## Y2Ni4CuGa3 (P-4m2)
r²SCAN results
Ga 4s PDOS per atom integrated over occupied states: 1.3
DOS-weighted average of E − EF over occupied Ga 4s states: -6.98 eV
Ga 4p PDOS per atom integrated over occupied states: 2.5
DOS-weighted average of E − EF over occupied Ga 4p states: -3.01 eV

## Al1 Bi3 O11 Sb2 (#7)
r²SCAN results
Sb 5s PDOS per atom integrated over occupied states: 0.7
centre of gravity of the occupied Sb 5s states with respect to the top of the valence band: -8.41 eV
Sb 5p PDOS per atom integrated over occupied states: 1.1
centre of gravity of the occupied Sb 5p states with respect to the top of the valence band: -5.01 eV
O 2p PDOS per atom integrated over occupied states: 5.0
centre of gravity of the occupied O 2p states with respect to the top of the valence band: -2.69 eV

## Fe2 Si1 (#189)
r²SCAN results
interband imaginary permittivity ε″ at 3 eV: 12
interband imaginary permittivity ε″ at 5 eV: 7.6

## Ag2 Cl1 H1 S1 (#99)
r2SCAN+SOC results
hole-band spin splitting: 0.00 meV
spin splitting of the conduction band: 0.00 meV